Computed values

KNa2PO3S (Cm), -1.5% biaxial strain in the (001) plane, other dimensions held
functional: DFT-r2SCAN
lowest optical phonon frequency at Γ (imaginary shown as negative): 93.70 cm-1
mean clamped-ion dielectric constant: 2.671
static refractive index n(0) averaged over directions: 1.634

high-temperature tetragonal niobium oxyphosphate
functional: DFT-r2SCAN
lowest optical phonon frequency at Γ (imaginary shown as negative): -27.62 cm-1

Sr₂HfS₄ (I4/mmm)
functional: DFT-PBEsol
lowest optical phonon frequency at Γ (imaginary shown as negative): -68.25 cm-1

ε-Ag₃Sn (Pmmn), uniaxially strained by -1.5% along [010]
functional: DFT-PBEsol
lowest optical phonon frequency at Γ (imaginary shown as negative): 63.92 cm-1